Simulation summary

monoclinic (P21/c) Hf0.5Zr0.5O2 with Dy on 18.8% of the cation sites and compensating vacancies on 4.69% of the O sites, stress-free, one quasi-random Hf13Zr13Dy6O61 cell
functional: PBEsol
remark: not checked against measurements; 4f levels left out
computed band gap (counting any defect levels): 3.67 eV

antipolar o-Hf0.5Zr0.5O2 (Pbca) with 6.25% Sc cation substitution compensated by 1.56% vacancies on the O sublattice, epitaxially strained to the (001) plane of the polar phase at +3% biaxial strain, in its own lowest-energy orientation, single Hf15Zr15Sc2O63 SQS
functional: PBEsol
remark: not checked against measurements
computed band gap (counting any defect levels): 3.59 eV

polar o-ZrO2 co-doped on the cation sublattice with Ga (6.25%) and Ta (6.25%), zero stress, single Zr28Ga2Ta2O64 SQS, homogeneous polarization switching via the tetragonal phase
functional: HSE06 on r2SCAN+rVV10 geometries
computed band gap (at the transition state): 5.42 eV

polar orthorhombic (Pca21) HfO2 with Y on 12.5% of the cation sites, Ti on 6.25% of the cation sites and compensating vacancies on 3.12% of the O sites, stress-free, one quasi-random Hf26Y4Ti2O62 cell
functional: HSE06
remark: not checked against measurements; the polar phase is strongly distorted
computed band gap (counting any defect levels): 4.69 eV

heterostructure of monolayer HfS2 on polar monolayer CuInP2S6, √3×√3 on 1×1, 30° twist, polar layer lattice-matched by strain, its polarization P directed toward HfS2, contact at its Cu-side surface
functional: r2SCAN+rVV10
remark: not checked against measurements
computed band gap: 1.03 eV

monoclinic (P21/c) ZrO2 with Al on 6.25% of the cation sites and V on 6.25% of the cation sites, stress-free, one quasi-random Zr28Al2V2O64 cell
functional: r2SCAN
remark: not checked against measurements
computed band gap (counting any defect levels): 2.33 eV

rutile-structured TiO2 with Nd-for-Ti and F-for-O substitutions (1 and 1, respectively, per 8-f.u. supercell), stress-free P1 structure, lowest-energy arrangement identified
functional: DD-PBE0 on r2SCAN+rVV10 geometries
remark: not checked against measurements; the rutile cell is partly reconstructed; 4f levels left out
computed band gap: 4.21 eV

polar o-HfO2 co-doped on the cation sublattice with In (6.25%) and Nb (6.25%), zero stress, single Hf28In2Nb2O64 SQS, homogeneous polarization switching via the tetragonal phase
functional: HSE06 on r2SCAN+rVV10 geometries
remark: the tetragonal structure is distorted
computed band gap (at the transition state): 4.74 eV

tetragonal (P42/nmc) ZrO2 with Ba on 3.12% of the cation sites and compensating vacancies on 1.56% of the O sites, clamped to the polar phase's (111) plane at 0% biaxial strain, in its own lowest orientation, one quasi-random Zr31BaO63 cell
functional: HSE06 on r2SCAN+rVV10 geometries
remark: not checked against measurements
computed band gap (counting any defect levels): 5.53 eV

polar orthorhombic Hf0.5Zr0.5O2 whose cation sites are 6.25% La and 3.12% Ge, with 1.56% of the O sites vacant to compensate, 0 GPa, Zr15Hf14La2GeO63 quasirandom supercell, single configuration
functional: HSE06
remark: not checked against measurements
computed band gap (counting any defect levels): 5.00 eV

layered hexagonal (held flat) GaN with Li on 4.17% of the cation sites and Zr on 8.33% of the cation sites, stress-free, one quasi-random Ga42Zr4Li2N48 cell
functional: r2SCAN+rVV10
remark: the same calculation in HSE06 missed its lab check
computed band gap (counting any defect levels): 1.67 eV

antipolar orthorhombic (Pbca) HfO2 with Al on 6.25% of the cation sites and compensating vacancies on 1.56% of the O sites, clamped to the polar phase's (111) plane at +2% biaxial strain, in its own lowest orientation, one quasi-random Hf30Al2O63 cell
functional: HSE06 on r2SCAN+rVV10 geometries
remark: not checked against measurements
computed band gap (counting any defect levels): 5.54 eV

zinc blende AlN with Hf on 4.17% of the cation sites and C on 4.17% of the anion sites, stress-free, one quasi-random Al46Hf2C2N46 cell
functional: HSE06 on r2SCAN+rVV10 geometries
remark: this method missed its lab check
computed band gap (counting any defect levels): 3.64 eV

monoclinic (P21/c) HfO2 with La on 12.5% of the cation sites and compensating vacancies on 3.12% of the O sites, stress-free, one quasi-random Hf28La4O62 cell
functional: HSE06
remark: not checked against measurements
computed band gap (counting any defect levels): 5.34 eV

P42/nmc tetragonal Hf0.5Zr0.5O2, Lu on 6.25% of cation sites, compensating O vacancies on 1.56% of O sites, epitaxially strained to the (111) plane of the polar phase at 0% biaxial strain, in its own lowest-energy orientation, single Hf15Zr15Lu2O63 SQS
functional: HSE06 on r2SCAN+rVV10 geometries
remark: not checked against measurements
computed band gap (counting any defect levels): 5.74 eV

Hf-doped rutile TiO2 (1 Hf replacing Ti in 8 formula units), (110) epitaxial film at a biaxial misfit strain of +2%, C2/m phase
functional: HSE06 on r2SCAN+rVV10 geometries
remark: not checked against measurements; for one orientation of the dopants; its symmetry isn't settled
computed band gap: 3.59 eV

rutile TiO2 with 1 Ba for Ti and 2 interstitial H in 8 formula units, lowest arrangement found, stress-free, space group Cm
functional: HSE06 on r2SCAN+rVV10 geometries
remark: not checked against measurements; the rutile cell is partly reconstructed
computed band gap: 4.21 eV

anatase cell of 8 TiO2 units in which vanadium replaces 1 of the titanium atoms and nitrogen replaces 1 of the oxygen atoms, minimum-energy configuration among those examined, no residual stress, sp. gr. Cm
functional: DD-PBE0 on r2SCAN+rVV10 geometries
remark: not checked against measurements
computed band gap: 2.85 eV

P21/c ZrO2 with 12.5% of the cations replaced by Ga, charge-balanced by O vacancies at 3.12% site concentration, epitaxially strained to the (111) plane of the polar phase at +2% biaxial strain, in its own lowest-energy orientation, single Zr28Ga4O62 SQS
functional: r2SCAN
remark: not checked against measurements
computed band gap (counting any defect levels): 4.19 eV

180° domain boundary on (10-10) in wurtzite MgS, IDB* polarity boundary, zigzag orientation
functional: HSE06 on r2SCAN+rVV10 geometries
remark: not checked against measurements; small changes of the gap are unreliable
computed band gap (of a single domain, on the supercell's k-mesh): 4.52 eV
computed band gap (with the walls, on the supercell's k-mesh): 4.48 eV
valence band edge relative to a single domain's: 0.06 eV
conduction band edge relative to a single domain's: 0.01 eV

Zn,O-codoped wurtzite Al0.75Sc0.25N with 2.08% of the cation sites occupied by Zn and 2.08% of the anion sites by O, 0 GPa, Al35Sc12ZnN47O quasirandom supercell, single configuration
functional: HSE06 on r2SCAN+rVV10 geometries
remark: this method missed its lab check
computed band gap (counting any defect levels): 4.69 eV

polar orthorhombic Hf0.5Zr0.5O2 with Ti substituting for 12.5% of the cations, (001) growth plane, 0% biaxial strain, disorder represented by a single quasi-random Hf14Zr14Ti4O64 supercell
functional: r2SCAN+rVV10
remark: not checked against measurements
computed band gap (counting any defect levels): 3.33 eV

Ga-substituted wurtzite AlN (66.7% cation-site substitution), 0 GPa, Ga32Al16N48 quasirandom supercell, single configuration
functional: HSE06 on r2SCAN+rVV10 geometries
remark: this method missed its lab check
computed band gap (counting any defect levels): 4.00 eV

planar-constrained hexagonal h-AlN with 12.5% of the cations replaced by Mg and 12.5% by Zr, 0 GPa, Al36Mg6Zr6N48 quasirandom supercell, single configuration
functional: HSE06 on r2SCAN+rVV10 geometries
remark: this method missed its lab check
computed band gap (counting any defect levels): 2.61 eV

tetragonal (P42/nmc) ZrO2 with Al on 12.5% of the cation sites, Ti on 6.25% of the cation sites and compensating vacancies on 3.12% of the O sites, stress-free, one quasi-random Zr26Al4Ti2O62 cell
functional: r2SCAN+rVV10
remark: not checked against measurements; the tetragonal cell is distorted, and is tetragonal only on average
computed band gap (counting any defect levels): 3.54 eV

polar orthorhombic (Pca21) ZrO2 with Mg on 3.12% of the cation sites and compensating vacancies on 1.56% of the O sites, (001) layer under equibiaxial strain of -2%, one Zr31MgO63 special quasi-random cell, domain-wall-free switching through Pbcm with oxygen displaced across the cation layers
functional: HSE06 on r2SCAN+rVV10 geometries
computed band gap (at the transition state): 4.98 eV

polar orthorhombic (Pca21) ZrO2 with Cd on 6.25% of the cation sites and compensating vacancies on 3.12% of the O sites, stress-free, single Zr30Cd2O62 special quasirandom structure, collective polarization reversal through the Pbcm intermediate with oxygen crossing the cation planes
functional: HSE06 on r2SCAN+rVV10 geometries
computed band gap (at the transition state): 4.36 eV

Pbcn-phase Hf0.5Zr0.5O2 with Ga and Ta substituting 12.5% and 12.5% of the cations, respectively, 0 GPa, Hf12Zr12Ga4Ta4O64 quasirandom supercell, single configuration
functional: HSE06 on r2SCAN+rVV10 geometries
remark: not checked against measurements
computed band gap (counting any defect levels): 5.32 eV

polar orthorhombic (Pca21) HfO2 with Sc on 12.5% of the cation sites and Nb on 12.5% of the cation sites, stress-free, one quasi-random Hf24Sc4Nb4O64 cell, uniform polarization reversal through the tetragonal structure
functional: HSE06 on r2SCAN+rVV10 geometries
computed band gap (at the transition state): 4.76 eV

P42/nmc tetragonal Hf0.5Zr0.5O2, Ca on 3.12% of cation sites, compensating O vacancies on 1.56% of O sites, epitaxially strained to the (111) plane of the polar phase at +1% biaxial strain, in its own lowest-energy orientation, single Zr16Hf15CaO63 SQS
functional: HSE06 on r2SCAN+rVV10 geometries
remark: not checked against measurements
computed band gap (counting any defect levels): 5.65 eV

rutile TiO2 supercell (16 formula units) containing 1 oxygen vacancy and 2 Al substituting for Ti, lowest arrangement found, (110) film strained 50% of the way to the lattice of SnO2, space group Cm
functional: DD-PBE0 on r2SCAN+rVV10 geometries
remark: not checked against measurements; the rutile cell can't hold a distortion that may lower it; for one orientation of the dopants
computed band gap: 3.38 eV

P21/c ZrO2 with 6.25% of the cations replaced by Sb, charge-balanced by O vacancies at 1.56% site concentration, 0 GPa, Zr30Sb2O63 quasirandom supercell, single configuration
functional: HSE06 on r2SCAN+rVV10 geometries
remark: not checked against measurements
computed band gap (counting any defect levels): 3.01 eV